DFT results

HSE06 + one-dimensional multiphonon theory gives a substitutional nickel impurity at the silicon site (Ni(Si)) in 3C-carborundum (space group F-43m, cubic) (spin state with total moment 1 μB for defect charge +1 and 2 μB for defect charge 0) (remark: from an extrapolated curve; such values missed their lab check badly, and real capture can be far faster) a hole capture cross section by direct multiphonon emission at room temperature for the defect in charge state 0 of 4.4e-16 cm², a hole capture cross section by direct multiphonon emission at 150 K for the defect in charge state 0 of 5e-16 cm², a hole capture cross section by direct multiphonon emission at 450 K for the defect in charge state 0 of 4.7e-16 cm², a direct multiphonon hole capture coefficient at room temperature for the defect in charge state 0 of 3.9e-09 cm³/s and an apparent activation energy E_σ for hole capture at charge 0, from the cross-section near 300 K of 0.00 eV.
RPBE predicts that the bcc Fe Σ3[1-10](552)/(112) ATGB (remark: the same calculation in r2SCAN missed its lab check) has a grain boundary energy of 1.502 J m-2.
DLPNO-CCSD(T)/CBS//B3LYP-D4 plus ωB97M-V/SMD solvation with no outer waters predicts that the ligand substitution reaction [Ga(NH3)(H2O)5]³⁺ + NH3 → [Ga(NH3)2(H2O)4]³⁺ + H2O in water (remark: the same calculation in ωB97M-V/SMD missed its lab check; the method's mean absolute error on like measurements is 9.5 log units) has a common logarithm of the equilibrium binding constant at 25 °C of 7.8.
transition-state theory on rev-vdW-DF2//r2SCAN+rVV10 predicts that MoO2Cl2 adsorbed on a full inhibitor layer of aniline (bound by aniline + OH* → C6H6N* + H2O; 2.3 per nm²) on hydroxylated monoclinic ZrO2(-111), with 4.5 bridging OH per nm² (1.33 nm² cell) (remark: not checked against measurements; with estimated vibrations) has an activation energy for molecular desorption from the Arrhenius equation at 400 °C of 1.76 eV, a 250 °C rate constant for desorption as the intact molecule, as log10(k/s⁻¹) of 1.7, a 400 °C rate constant for desorption as the intact molecule, as log10(k/s⁻¹) of 5.5 and a 550 °C rate constant for desorption as the intact molecule, as log10(k/s⁻¹) of 7.9.
rev-vdW-DF2 predicts that BH2Br(a) → BHBr(a) + H(a) on the W(110) facet (remark: not checked against measurements) has a ΔE of reaction with adsorbates at infinite separation of -0.04 eV.
ωB97M-V/C-PCM//B3LYP-D4 predicts that the reaction of CH3C(O)OOH with GeH(OH)(SiH3)2 in water to give CH3COOH and GeH(OH)(SiH3)(OSiH3) (1 mol dm⁻³ in pure water, undissociated forms, no explicit solvent) (remark: checked against only a few measurements) has a Gibbs free energy of reaction at 25 °C of -447.9 kJ mol⁻¹.
r2SCAN ΔSCF on r2SCAN+rVV10 geometries predicts that an Al atom (bonded to 3 Cl, and to 2 O of the surface) of intact adsorbed AlCl3 on hydroxylated monoclinic HfO2(-111), with 2.3 terminal OH and 2.3 bridging OH per nm² (coverage 0.76 per nm²) (remark: its lab check passed, but had no case like this; its calibration, in a metal, may not carry over) has a binding energy E_b of the aluminum 2p3/2 level with respect to the vacuum level of the surface without adsorbates (calibrated to one measured line) of 79.61 eV.
CCSD(T)//ωB97X-D3(BJ) gives the gas-phase dissociative ionization e⁻ + PhCOOH → C7H5O2⁺ (SMILES [O]C(=O)c1ccccc1) (rearranged) + H + 2 e⁻ (parent molecule: benzoic acid) a thermodynamic energy threshold E_thr at 0 K of 12.10 eV.
LC-ωPBE-D3(BJ)/SMD//B3LYP-D4 gives the aqueous cleavage of the Si-N bond of Si(CH3)(NH2)2-NHSiH3 (a cluster model of SiCN) by water (helped by H3PO4) (3 further explicit waters, etchant at 1 mol/L, associative path) (remark: this method missed its lab check) a reactant-complex free energy at 25 °C, referenced to the free reactants of -22.6 kJ mol⁻¹, a G(TS1) − G(separated reactants) for Si–O formation at 25 °C of 12.9 kJ mol⁻¹, a G_rel of the 1st intermediate (adduct, T = 25 °C, referenced to separated reactants) of -16.4 kJ mol⁻¹, a ΔG(separated reactants → TS2) at 25 °C with 2 H transfers in TS2 of -12.7 kJ mol⁻¹, a relative Gibbs energy of the adduct INT2 (25 °C, separated reactants as zero) of -62.5 kJ mol⁻¹ and a G(TS3, H transfer) − G(isolated reactants) at 25 °C of -26.8 kJ mol⁻¹.
r2SCAN ΔSCF on r2SCAN+rVV10 geometries predicts that an N atom (bonded to 3 C; one of 2 alike) of intact adsorbed 1,3-dimethylimidazol-2-ylidene on pristine TiN (100) facet (surface coverage 0.86 nm⁻²) (remark: not checked against measurements) has an initial-state part of the N 1s shift (relative to N bonded to 3 C in gaseous IMe, after adding the adsorbate-free surface's work function) of 1.35 eV.
r2SCAN+rVV10 predicts that adsorbed PH3 on bare Co(0001) (not dissociated, surface concentration 1.19E14 cm-2) (remark: at best metastable, as a reacted form is lower in r2SCAN+rVV10) has a shortest bond from adsorbate P to surface Co of 2.17 Å, a shortest bond from adsorbate H to surface Co of 1.60 Å and a largest Δr(P–H) upon adsorption of 0.219 Å.
HSE06 on r2SCAN geometries gives interstitial Al in amorphous La2Si2O7 (Fermi level in the centre of the gap) (remark: not checked against measurements; a learned potential made the glass) an equilibrium charge state of 3 e.
HISS + one-dimensional multiphonon theory with HSE06 coupling predicts that Pt on Ga's site in β-Ga2O3 (space group C2/m) (on the Ga site with 6 O neighbours at a mean 2.00 Å, net spin 1 μB at charge 0 and 0 μB at charge -1) (remark: such values missed their lab check badly, and real capture can be far faster) has an electron trapping cross-section at room temperature, direct multiphonon mechanism, trap charge 0 before capture of 4.9e-17 cm².
HSE06 on r2SCAN geometries gives an O atom (bonded to 1 In and 2 Ga; 3.98 Å from the defect) at interstitial H (charge -1; as H on metal; nearest metals In at 1.8 Å, In at 1.9 Å, Ga at 2.8 Å, Ga at 3.0 Å and Ga at 3.7 Å) in a-InGaO (In:Ga = 3:1) (remark: such values missed their lab check; a learned potential made the glass; usually not the lowest form at this charge) a ¹⁷O QCC (C_Q) of -5.25 MHz.
LC-ωPBE-D3(BJ)/SMD//B3LYP-D4 predicts that the aqueous cleavage of the Si-Si bond of SiH(OSiH3)(SiH3)-SiH3 (a cluster model of silicon's native oxide) by water (+3 explicit H2O, pure H2O, associative, not the lowest path found) (remark: this method missed its lab check) has an overall free-energy barrier ΔG‡ (25 °C, largest climb from the reactants or any earlier minimum) of 120.6 kJ mol⁻¹.
transition-state theory on r2SCAN+rVV10 predicts that the reaction Ru(EtCp)2 → C14H17Ru* + H* (by C-H scission; Ru(EtCp)2 = bis(ethylcyclopentadienyl)ruthenium) at a full inhibitor layer of 2,2,6,6-tetramethyl-3,5-heptanedione (enol) (bound by Hthd → C11H19O2* + ½ H2; 1.3 per nm²) on Cu(111) (clean surface) (1.48 nm² supercell, gas pressure 10 Pa) (remark: not checked against measurements; assumes that the H is carried off; the inhibitors move aside, over an unknown barrier; with estimated vibrations) has a log₁₀ of the net reaction rate per surface site (s⁻¹) at 150 °C, side reactions ignored of -7.3, a log₁₀ of the net reaction rate per surface site (s⁻¹) at 250 °C, side reactions ignored of -6.0 and a log₁₀ of the net reaction rate per surface site (s⁻¹) at 350 °C, side reactions ignored of -5.1.